Calculated properties

## α-quartz silica in #154, complex formed by a substitutional As impurity at the Si site and a missing O atom, charge 0, spin 1/2, about C1 symmetry, nucleus: O with 1 Si at 1.62 Å and 1 As at 1.78 Å, 3.91 Å from the atom with the most spin
DD-PBE0 on HSE06 geometries results
isotropic ¹⁷O hyperfine coupling a: -14.1 MHz
axial ¹⁷O hyperfine coupling b (A∥ = a + 2b): -3.25 MHz
quadrupole coupling eQVzz/h of ¹⁷O: -7.11 MHz
net spin on the atom (in its Voronoi cell): 0.011 electrons

## monoclinic HfO2 in P21/c, Fe on Hf's site, charge +2, spin 3, about C1 symmetry, nucleus: O with 1 Fe at 1.95 Å and 3 Hf at 2.24 to 2.64 Å, 1.95 Å from the atom with the most spin
DD-PBE0 on HSE06 geometries results
remark: a lower, rearranged state exists
isotropic ¹⁷O hyperfine coupling a: -6.57 MHz
axial ¹⁷O hyperfine coupling b (A∥ = a + 2b): -3.24 MHz
quadrupole coupling eQVzz/h of ¹⁷O: -3.36 MHz
net spin on the atom (in its Voronoi cell): 0.147 electrons